Within r²SCAN molecular dynamics, the recoil ejection of Al from the surface of bare Al(100) (kick along the outward normal to the Al atom, which has 12 Al-Al bonds to the surface and lies 2.03 Å below the highest atom, 1.27 nm² cell at 0 K, one trajectory after a recoil of 12.36 eV) is found to have a normal kinetic energy of the Al atom at 118.74 fs of 1.63 eV and a normal kinetic energy of the Al atom at 135.32 fs of 1.29 eV.
Within PBE0-D3(BJ) on r²SCAN+rVV10 geometries, the reaction Si-O + HF → Si-F + H-O of one molecule with one Si-O bond in La2Si2O7 (amorphous) (at one 1.64 Å bond selected for low product energy, attacked Si coordinated by 4 O, leaving O by 1 Si and 2 La, its other bonds at 96° and 108° to the breaking bond) (remark: not checked against measurements; a learned potential made the glass; other bonds change too; the search is unsure in glasses with a metal) is found to have an energy of the molecular precursor state relative to the gas-phase molecule plus the empty glass of -0.65 eV.
An O atom (bonded to 4 In; 3.51 Å from the defect) at interstitial H (charge +1; as a hydroxyl; nearest metals Ga at 2.6 Å, In at 2.7 Å, In at 2.8 Å, In at 2.9 Å and Zn at 3.3 Å) in amorphous indium gallium zinc oxide with an atomic ratio of In:Ga:Zn = 5:1:6 was studied in r²SCAN (remark: such values missed their lab check; a learned potential made the glass), where its ¹⁷O QCC (C_Q) equals -2.71 MHz and its asymmetry parameter η of the electric field gradient tensor equals 0.17.
RP-phase Sr4Ti3O10 with 2 Ca_Sr per 2 f.u. (lowest arrangement found, stress-free, space group Pc, the ideal Ruddlesden-Popper cell's axes a ≤ b, single domain at 0 K and fixed strain) was studied in LDA (remark: the same calculation in r2SCAN+rVV10 missed its lab check; the Ruddlesden-Popper cell can't hold tilts that may lower it; the cell is polar, so this may be a frozen ferroelectric's response), where its smallest eigenvalue of the static dielectric tensor equals 34.9, its intermediate principal component of the diagonalized static dielectric tensor equals 99.4 and its largest principal static dielectric constant equals 119.
Within r²SCAN, an In atom (bonded to 5 O at 2.11 to 2.20 Å) in amorphous indium zinc oxide with an atomic In:Zn ratio of 5:1 (no defects, quench #3) (remark: such values missed their lab check, which had only other elements; a learned potential made the glass) is found to have a ¹¹⁵In quadrupolar coupling constant C_Q of 144 MHz and an asymmetry parameter η of the electric field gradient tensor of 0.81.
Within r²SCAN+rVV10, the reaction O-AlEt(OH)* + H2O → O-Al(OH)2* + C2H6 (co-reactant's ligand exchange; following O-H* + AlEt3 → O-AlEt2* + C2H6 and then O-AlEt2* + H2O → O-AlEt(OH)* + C2H6; the grafted Al is bonded to one O and one OH of the surface) on (101)-oriented alpha-cristobalite SiO2 with a silanol number of 4.9 OH/nm2 (all single silanols) (1.63 nm² supercell) is found to have an Al–O interatomic distance for the new bond in the product structure of 1.72 Å and a H–O interatomic distance for the new bond in the product structure of 0.99 Å.
Within transition-state theory with Eckart tunneling on PBE0-D3(BJ)//ωB97X-D3(BJ), the gas-phase protolysis W(NH2)3Br2 + NH3 → W(NH2)4Br + HBr (remark: the same calculation in ωB97M-V missed its lab check on rates; strong spin-orbit coupling is left out) is found to have a log10 of the high-pressure-limit rate constant (cm³ molecule⁻¹ s⁻¹) at 100 °C of -18.9, a log10 of the high-pressure-limit rate constant (cm³ molecule⁻¹ s⁻¹) at 200 °C of -17.2, a log10 of the high-pressure-limit rate constant (cm³ molecule⁻¹ s⁻¹) at 300 °C of -16.3 and a log10 of the high-pressure-limit rate constant (cm³ molecule⁻¹ s⁻¹) at 400 °C of -15.7.
The ligand transfer F* + SiBr4 → Br* + SiFBr3, which hands Br to a top Al atom (originally bonded to 3 O and 3 F) on α-Al2O3(0001) slab with a fluorinated surface holding 15.3 F per nm² (1.37 nm² surface cell) was studied in r²SCAN+rVV10, where its net Bader charge on the reacting Al atom at the saddle point equals 2.60 e, its net Bader charge on the reacting F atom at the saddle point equals -0.92 e, its net Bader charge on the reacting Si atom at the saddle point equals 2.72 e and its net Bader charge on the reacting Br atom at the saddle point equals -0.66 e.
P on Si's site next to Ti on Si's site in β-Si3N4 (P63/m) (charge -2, spin 1/2, about C1 symmetry, nucleus: Ti with 4 N at 1.93 to 1.99 Å, part of the defect and with the most spin) was studied in DD-PBE0 on HSE06 geometries (remark: transition-metal guests' couplings missed their lab check; much of the isotropic part may be the PAW potential's error; the orbital term is left out, and may be large), where its isotropic part of the ⁴⁷Ti hyperfine tensor equals 32.7 MHz.
Within r²SCAN, a complex of a W dopant on an In site and a F interstitial in InGaZnO4 (P2/m) (ordered-cation cell, In site, coordination number 6 (O), d_avg = 2.19 Å, M = 0 μB (q = +2), M = 1 μB (q = +1), metastable at q = +1) (remark: from an extrapolated curve; such barriers missed their lab check, and real ones can be far lower) is found to have an activation barrier for capture of an electron at charge +2, Marcus model of 0.11 eV and a Marcus activation energy for hole capture by the defect in charge state +1 of 0.12 eV.
Within LDA, a bilayer of GaSe-type GaInS2 (S-In-Ga-S from the bottom) on HfSe2 in AbC BaaB stacking (sites lettered from the bottom, anions in capitals, strained to a common lattice) (remark: not checked against measurements) is found to have an energy relative to AbC AccA stacking of 20.08 meV per unit cell, a perpendicular distance between facing atomic planes of neighbouring layers of 2.969 Å, an electrostatic potential offset between vacuum plateaus (top minus bottom) of 278.4 mV, an in-plane rigid-layer mode frequency of 11.1 cm^-1 and a rigid-layer compressional mode frequency of 27.6 cm^-1.
Within r²SCAN+rVV10, a Ba dopant on a Sb site in BiSbTe3 (P2/m) (ordered alloy) is found to have a nearest-neighbour Ba–Te distance, charge state -1 of 3.33 Å and an off-centre displacement of the Ba atom at charge -1 of 0.08 Å.
interstitial H near the SiO2/Al0.25Ga0.75N interfaces on both polar faces (0.0 Å into the amorphous SiO2 from interface 2, the N face, (000-1), of Al0.25Ga0.75N against SiO2, bonded to 1 O at charge +1, bonded to 1 N at charge -1) was studied in HSE06 (remark: one site in one model; the H stays a proton, with its electrons on the stack's own atoms; this method missed its lab check), where its a_iso (69Ga, atom with the most spin, q = 0) equals 5374.2 MHz.
A complex of a La dopant on a Hf site and an Y dopant on a Hf site in polar orthorhombic HfO2 (Pca2_1) (charge -1, spin 1/2, about C1 symmetry, nucleus: Y with 7 O at 2.14 to 2.40 Å, part of the defect, 2.23 Å from the atom with the most spin) was studied in HSE06 (remark: this charge is never the stable one; the electron may be partly the host's own; the isotropic part lacks core polarization), where its ⁸⁹Y principal hyperfine coupling constant (smallest in magnitude) equals 6.80 MHz, its intermediate-magnitude principal component of A(⁸⁹Y) equals 8.05 MHz and its ⁸⁹Y principal hyperfine coupling constant (largest in magnitude) equals 8.70 MHz.
Within r²SCAN, a Ga atom (bonded to 4 O and 1 H; to 5 O without the defect; 2.10 Å from the defect) at an O vacancy holding one H (charge +1; as H on metal; the missing O was bonded to 2 Ga and 2 Zn; nearest metals Ga at 1.8 Å, Ga at 2.1 Å, Zn at 2.4 Å, Zn at 2.4 Å and Zn at 3.5 Å) in amorphous Ga-Zn oxide (Ga:Zn = 1:1) (remark: such values missed their lab check; a learned potential made the glass; the sign means little, as η is near 1) is found to have a ⁷¹Ga QCC (C_Q) of -34.1 MHz and an asymmetry parameter η of the electric field gradient tensor of 0.97.
Within r²SCAN+rVV10//rev-vdW-DF2, the surface reaction N2H4(ads) → 2 NH2(ads) on Rh(111) with 1.3 preadsorbed Cp ligands per nm² (surface cell area 1.57 nm²) (remark: the same calculation in rev-vdW-DF2 missed its lab check on clean surfaces' barriers; the slab's lower magnetic state isn't used; the clean surface's cell may differ in width) is found to have a change in transition-state energy from the clean surface, with both energies relative to the gas of 0.22 eV.